Computed values

We ran PBEsol on ScZrW$_{4}$ [F$\bar{4}$3m] and found that its direction-averaged ω$_{p}$ is 4.156 eV, its ρ$_{0λ}$ averaged over transport directions is 14.77 10⁻¹⁶ Ω m², its Poisson's ratio (Hill) is 0.327, its longitudinal wave velocity of the polycrystalline aggregate is 4.911 km/s, its transverse wave speed c$_{T}$ in a polycrystalline solid is 2.490 km/s and its θ$_{D}$ from the mean sound velocity is 316.8 K.

We ran r2SCAN on B2 RhGa [Pm$\bar{3}$m] and found that its near-Fermi-level density of states (DOS, window half-width ≈ 0.2 eV) is 0.391 states/eV per atom and its ⟨v$_{F}$⟩ is 4.945 10⁵ m/s.

We ran r2SCAN+D3(BJ) on HfPtSe$_{3}$Te [P3m1] ((0001) in-plane biaxial strain of -0.75%) and found that its elastic strain energy is 1.310 meV per atom and its mean in-plane stress (negative in compression) is -1.143 GPa.

When Mg$_{2}$LaYNi$_{4}$Ga$_{4}$ [C2/m] is calculated with PET-OMat-S (machine-learned potential), the bulk elastic modulus is 85 GPa.

When α-SnS ((100) in-plane biaxial strain of -2%) is calculated with LDA, the elastic strain energy is 6.055 meV per atom and the mean in-plane stress (negative in compression) is -2.203 GPa.

We ran BEEF-vdW on BaCu$_{3}$O$_{4}$ [Cmmm] ((010) in-plane biaxial strain of +3%) and found that its magnetic moment per atom is 0.1 μB/atom.

We ran HISS on ordered Mg$_{0.25}$Cd$_{0.75}$S$_{0.5}$Se$_{0.5}$ [R3m] and found that its calculated smallest direct gap is 1.716 eV.

We ran r2SCAN on BaLaAgS$_{2}$Se [Cmcm] and found that its direction-averaged hole mass m$_{h}$ (harmonic mean) is 0.638 m0.

We ran HSE06 on BaCdS2O8 [R-3] and found that its effective mass of electrons is 0.59 m0.

When ScHf$_{4}$Ti [Amm2] ((100) in-plane biaxial strain of -1.2%) is calculated with HSE06, the mean atomic volume is 22 Å³ per atom.

When ZnPb3Sn2Te6 [C2/m] is calculated with PET-OMAD-S (machine-learned potential), the G$_{Hill}$ is 20.36 GPa, the Hill Young's modulus E$_{H}$ is 52.83 GPa, the Poisson's ratio (Hill) is 0.297, the longitudinal wave velocity of the polycrystalline aggregate is 3.044 km/s, the transverse wave speed c$_{T}$ in a polycrystalline solid is 1.635 km/s and the θ$_{D}$ from the mean sound velocity is 173.6 K.

We ran HSE06 on ZrTiAg [I4mm] (remark: without LO-TO splitting) and found that its highest phonon wavenumber at q = 0 (without LO–TO splitting) is 259 cm-1.